First-principles data

hexagonal tungsten carbide in P-6m2, +3.6% shear strain between [1-100] and [11-20] | SevenNet-0 (machine-learned potential) | wavenumber of the lowest-lying optical phonon at the Brillouin zone centre (negative if imaginary) 399.6 cm-1
CaSrZr2O6 (calcium strontium zirconium oxide) in P4/mmm | PBEsol | wavenumber of the lowest-lying optical phonon at the Brillouin zone centre (negative if imaginary) -158.0 cm-1 | mean electronic dielectric constant ε_∞ 4.657 | polarization-averaged long-wavelength refractive index 2.158 | signed birefringence (n_ε − n_ω) 0.000
Pb3BPO3 in P6_3/mmc | PBEsol | wavenumber of the lowest-lying optical phonon at the Brillouin zone centre (negative if imaginary) 35.56 cm-1
Li2NbBiO6 (lithium niobium bismuth oxide) in R-3, +0.75% biaxial strain in the (0001) plane | PBE | wavenumber of the lowest-lying optical phonon at the Brillouin zone centre (negative if imaginary) 105.6 cm-1 | mean electronic dielectric constant ε_∞ 7.029 | polarization-averaged long-wavelength refractive index 2.651
CdKCO3F in P-6m2 | PBE | wavenumber of the lowest-lying optical phonon at the Brillouin zone centre (negative if imaginary) -233.3 cm-1 | mean electronic dielectric constant ε_∞ 2.778 | polarization-averaged long-wavelength refractive index 1.667
β-NiAl, +4.5% biaxial strain in the (111) plane, other dimensions held | PET-MAD-S 1.6 (machine-learned potential) | wavenumber of the lowest-lying optical phonon at the Brillouin zone centre (negative if imaginary) 238.2 cm-1
Ge7Si5 in C2 | PBEsol | wavenumber of the lowest-lying optical phonon at the Brillouin zone centre (negative if imaginary) 80.57 cm-1
GeSi5 in I-4m2 | PBEsol | wavenumber of the lowest-lying optical phonon at the Brillouin zone centre (negative if imaginary) 108.4 cm-1